monoclinic hafnium oxide, substitutional Ca on the Hf site paired with substitutional Zr on the Hf site (Ca_Hf–Zr_Hf), charge -1, spin 1/2, about C1 symmetry, nucleus: O with 2 Hf at 2.04 to 2.12 Å, 1 O at 2.13 Å and 1 Ca at 2.36 Å, with the most spin by r2SCAN on HSE06 geometries (remark: this charge is never the stable one; in a test radical the isotropic part was over 25% off the all-electron value) -> isotropic hyperfine interaction with the oxygen-17 nucleus -78.1 MHz, anisotropic part b of the ¹⁷O hyperfine interaction (A∥ = a_iso + 2b) -92.2 MHz